Simulation summary

α-cristobalite SiO2(101) slab bearing 4.9 single silanols (≡Si-OH) per square nanometer of surface, band of the antisymmetric Si-O stretch of O bonded to two Si (one mode per cell) at the reacting site after the step O-H* + SiMe3(NMe2) → O-SiMe3* + HNMe2, cell covering 1.6 square nanometres; HSE06-D3(BJ) (remark: the product may have lower forms); ⟨d⟩ of the stretching bonds 1.620 angstrom
β-Si3N4(0001) functionalized with NH2 at 6.0/nm² and NH at 6.0/nm², band of the C-O stretch of CO bonded to Ru (the lower in wavenumber of 2 such; one mode per cell) at the reacting site after the step Ru(chd)(CO)3 → Ru(chd)(CO)2* + CO (chd = 1,3-cyclohexadiene), cell covering 1.5 square nanometres; rev-vdW-DF2 (remark: the product may have lower forms); ⟨d⟩ of the stretching bonds 1.172 angstrom
(2×1) reconstruction of clean Si(001), band of the Ge-H stretch of GeH2 bonded to C and Si (the lower in wavenumber of 2 such; one mode per cell) at the reacting site after the step GeH3CH3(g) → GeH2CH3* + H* (at the two atoms of one dimer (bare Si and bare Si)), cell covering 2.4 square nanometres; r2SCAN+rVV10 (remark: the product may have lower forms); ⟨d⟩ of the stretching bonds 1.537 angstrom; k∥ (Cartesian, interatomic, along the bond) 14.9 eV/Å²
amorphous HfO2 with 6.7 OH per nm², band of the antisymmetric Mo-O stretch of O bonded to Hf and Mo (one mode per cell) at the reacting site after the step O-H* + MoO2Cl2 → O-MoO2Cl* + HCl, 1.2 nm² cell; r2SCAN+rVV10 (remark: one small patch, and a learned potential made the glass; the product may have lower forms); ⟨d⟩ of the stretching bonds 1.787 angstrom; k∥ (Cartesian, interatomic, along the bond) 29.6 eV/Å²